r²SCAN predicts that PbRu2HfO6 (space group P4/mmm) (remark: doubtful: it includes the strain energy of another functional's geometry) has a formation energy of -1.3 eV/atom.

PBEsol gives orthorhombic O4 Sn1 Te1 (space group Pnma, #62) a mean electron effective mass of 1.08 m_e.